Simulation summary

r²SCAN gives the (10-11) surface of Sc5Se4S (R-3m) a surface energy of 0.87 J/m².
r2SCAN+rVV10 gives GaPrTe2(010) (Cmcm) a surface energy of 0.49 J/m².
r²SCAN predicts that the (230) surface of Mg2InAsN4 (Pmn21) has a surface energy of 1.52 J/m².
r²SCAN predicts that O5S2Ti2Y2(001) (I4/mmm) has a surface energy of 0.33 J/m².
r²SCAN predicts that Al2NNiTi3(311) (Fd-3m) (spin-paired calculation) has a surface energy of 2.44 J/m².
r²SCAN predicts that InPdSm(20-21) (P-62m) has a surface energy of 1.14 J/m².
r2SCAN+rVV10 predicts that Cu2InS3(101) (Cc) has a surface energy of 0.71 J/m².
r²SCAN gives CaNi3(01-12) (R-3m) a surface energy of 1.51 J/m².
r²SCAN predicts that Ge3LiSbTe5(010) (Cm) has a surface energy of 0.35 J/m².
r2SCAN+rVV10 predicts that BaCaSn(100) (Pnma) has a surface energy of 0.67 J/m².
r2SCAN+rVV10 gives As2In2Sr(10-11) (P6_3/mmc) a surface energy of 0.86 J/m².
r2SCAN+U gives NiO6TeTi(0001) (P312) a surface energy of 0.68 J/m².
r²SCAN predicts that NiSi2Sm3(102) (Pnma) has a surface energy of 1.17 J/m².
r²SCAN gives the (100) surface of ScPtBi (F-43m) a surface energy of 1.18 J/m².
r²SCAN predicts that CoSi3Tb(112) (I4mm) (spin-paired calculation) has a surface energy of 1.42 J/m².
r2SCAN+rVV10 predicts that the (001) surface of CrB-type ZrAl (Cmcm) has a surface energy of 2.00 J/m².
r²SCAN gives Hf5Sb2SnZn(312) (Cmcm) a surface energy of 1.53 J/m².
r²SCAN gives ordered ZnTe0.75S0.25(110) (P-43m) a surface energy of 0.30 J/m².
r²SCAN gives the (100) surface of Cu13Al3 (Amm2) a surface energy of 1.63 J/m².
r2SCAN+rVV10 predicts that Cd3In2Se6(11-23) (R3) has a surface energy of 0.52 J/m².
r²SCAN gives C2FeN7Sr6(110) (P2_12_12) (remark: may be polar) a surface energy of 0.77 J/m².
r²SCAN gives the (011) surface of CuInSnS4 (Imma) (remark: may be polar) a surface energy of 0.57 J/m².
r²SCAN predicts that Ge2Re(10-1) (C2/m) has a surface energy of 1.43 J/m².
r2SCAN+rVV10 gives Aurivillius-phase Bi2Nb2O9Sr(100) (Cmc2_1) a surface energy of 1.00 J/m².